Computed values

When CeGdO2S (space group P3m1) is calculated with r2SCAN, the EFG V_zz (Gd) is 0.97 ×10²¹ V/m², the asymmetry parameter η of the Gd EFG tensor is 0.00, the absolute value of eQV_zz/h at the gadolinium nucleus is 29.9 MHz, the highest NQR transition frequency for Gd is 15.0 MHz, the EFG V_zz (S) is 1.27 ×10²¹ V/m² and the asymmetry parameter η of the S EFG tensor is 0.00.